First-principles data

DFT-r2SCAN gives an O atom (neighbours Zn at 2.00 Å (which has 4 O), In at 2.15 Å (6 O), In at 2.16 Å (6 O), In at 2.20 Å (6 O)) in amorphous InGaZnO4 (defect-free, quenched sample 2) (remark: not checked against measurements; a learned potential made the glass) an initial-state O 1s binding-energy shift (relative to its element's mean in the defect-free film) of -0.29 eV.